Calculated properties

| crystal | symmetry | method | result |
|---|---|---|---|
| MnNi₅ | Cmmm, No. 65 | r2SCAN meta-GGA | number of 3d electrons per manganese atom in filled states 5.7; occupied Mn 3d band centre relative to EF -2.61 eV; number of 3d electrons per nickel atom in filled states 8.8; occupied Ni 3d band centre relative to EF -2.22 eV |
| cesium tetrachlorocobaltate(II) | Pnma, No. 62 | r2SCAN+U+rVV10 | number of 5p electrons per cesium atom in filled states 6.0; VBM-referenced center of mass of the occupied Cs 5p partial DOS -6.43 eV; number of 3d electrons per cobalt atom in filled states 7.2; VBM-referenced center of mass of the occupied Co 3d partial DOS -2.68 eV; number of 3p electrons per chlorine atom in filled states 5.7; VBM-referenced center of mass of the occupied Cl 3p partial DOS -1.58 eV |
| CuTeSe₄ | P2/c, No. 13 | r2SCAN+rVV10 | number of 4p electrons per selenium atom in filled states 4.3; occupied Se 4p band centre relative to EF -3.43 eV |
| La₅Sn₂Ge₂ | Cmce, No. 64 | r2SCAN meta-GGA | number of 5p electrons per tin atom in filled states 3.0; occupied Sn 5p band centre relative to EF -1.40 eV; number of 4s electrons per germanium atom in filled states 1.4; occupied Ge 4s band centre relative to EF -8.00 eV; number of 4p electrons per germanium atom in filled states 2.9; occupied Ge 4p band centre relative to EF -1.89 eV |